Calculated properties

| formula | space group | theory | result |
|---|---|---|---|
| alpha-Zn2V2O7 | No. 15 | r²SCAN | bulk over shear modulus 1.94; longitudinal sound speed 5.13 km/s; transverse sound speed 2.84 km/s; mean sound speed 3.16 km/s; Debye temperature 399 K; minimum lattice thermal conductivity 1.1 W/(m K) |
| tetragonal Sc5Pt2Sb | No. 140 | r²SCAN | field gradient Vzz (Sb) 1.78 ×10²¹ V/m²; field gradient's asymmetry (Sb) 0.00; quadrupole coupling size (Sb) 23.4 MHz; highest NQR line (Sb) 7.01 MHz |